First-principles data

CeCoGe₃ (space group I4mm), +0.5% [100] uniaxial strain by r2SCAN-L -> density of states within about 0.2 eV of the Fermi energy 1.280 states/eV per atom
V₅Au (space group Cmmm) by DFT (r2SCAN) -> volume per atom 14 Å3/atom
Au₂Cu₂InSn (space group I4mm) by DFT (PBEsol) -> calculated band gap 0.0 eV
MgPb₂SnSe₃S (space group Pm) by DFT (PBEsol) -> bulk modulus B0 51 GPa